Simulation summary

[SevenNet-0 (machine-learned potential)] Ga2CuAgTe2Se2 (space group C2): bulk modulus = 45 GPa